DFT results

Compound	Symmetry	Case	Theory	Result
SrC₂	P4₂/mmc	-	HSE06	min[E_CB2(k) − E_CB1(k)] for k near the CBM (HSE06, up to 5 eV) 1.50 eV
ZnSO4	Pnma	-	HSE06	min[E_CB2(k) − E_CB1(k)] for k near the CBM (HSE06, up to 5 eV) 1.91 eV
InYTe₂	R3̄m	carriers: both	HSE06	min[E_CB2(k) − E_CB1(k)] for k near the CBM (HSE06, up to 5 eV) 0.47 eV; HSE06 hole effective mass along the lightest direction 0.12 m0; HSE06 hole effective mass along the heaviest direction 0.19 m0; assured DOS mass md* for holes from HSE06 0.16 m0; valence band complexity factor Nv*K* from HSE06 1.0; assured hole Fermi surface complexity factor (HSE06) 1.0
Sn₆SiO₈	P6₃mc	-	HSE06	min[E_CB2(k) − E_CB1(k)] for k near the CBM (HSE06, up to 5 eV) 0.55 eV
Zn₃Mg₇O₁₀	Pmmn	carriers: electrons	HSE06	min[E_CB2(k) − E_CB1(k)] for k near the CBM (HSE06, up to 5 eV) 0.47 eV
SrSi₄O₉	P2₁	carriers: electrons	HSE06	min[E_CB2(k) − E_CB1(k)] for k near the CBM (HSE06, up to 5 eV) 1.40 eV
BaSr₂As₂O₈	R3̄m	-	HSE06	min[E_CB2(k) − E_CB1(k)] for k near the CBM (HSE06, up to 5 eV) 1.27 eV
TaGaO₄	I4₁md	-	HSE06	min[E_CB2(k) − E_CB1(k)] for k near the CBM (HSE06, up to 5 eV) 0.81 eV